| compound | space group | case | functional | remark | substitution energy [eV] |
|---|---|---|---|---|---|
| Ca2Rh4Sn3Sb | C222, #21 | Ga-on-Sn substitution (Ga_Sn) (4-fold site), sublattice concentration 1/9 | DFT (PBEsol) | - | -0.24 |
| Cr | Pm-3n, #223 | substitutional Sc atom (Sc_Cr) (12-fold site), sublattice concentration 1/32 | r²SCAN+rVV10 | doubtful: it includes the strain energy of another functional's geometry | 2.61 |
| Y2Sc2GaN5 | R-3m | Pb substituting for Sc, 1 in 6 | DFT-LDA | doubtful: it includes the strain energy of another functional's geometry | 6.72 |
| WAlO4 | Cmmm, #65 | Sn-on-W substitution (Sn_W), sublattice concentration 1/4 | PET-OMAD-S (machine-learned potential) | - | 1.57 |
| YSc2Rh3 | P4/mmm, #123 | Au-on-Rh substitution (Au_Rh) (13-fold site), sublattice concentration 1/12 | DFT-LDA | doubtful: it includes the strain energy of another functional's geometry | 0.34 |
| Pb6SnS7 | Immm, #71 | As-on-S substitution (As_S) (site 4 of 4), sublattice concentration 1/14 | r²SCAN+SOC | - | 1.24 |
| CoNi3Ge2Si2 | Amm2, #38 | Ir-on-Co substitution (Ir_Co), sublattice concentration 1/4 | N12 | - | 0.17 |
| ZrAu | P4/nmm, #129 | In-on-Au substitution (In_Au), sublattice concentration 1/16 | DFT (PBEsol) | - | 0.85 |
| RhSn2 | I4/mcm, #140 | In-on-Sn substitution (In_Sn), sublattice concentration 1/16 | SevenNet-0 (machine-learned potential) | - | -0.03 |
| L12 TaCo3 | Pm-3m, #221 | Ni-on-Co substitution (Ni_Co), sublattice concentration 1/24 | DFT (PBEsol) | - | -0.13 |
| CaPb4S5 | I4/m, #87 | Al-on-Pb substitution (Al_Pb), sublattice concentration 1/12 | AM05 | doubtful: it includes the strain energy of another functional's geometry | 0.33 |
| TaMoS3Se | P3m1, #156 | As-on-Se substitution (As_Se) (next to 3 Ta), sublattice concentration 1/6 | rVV10 | - | 1.61 |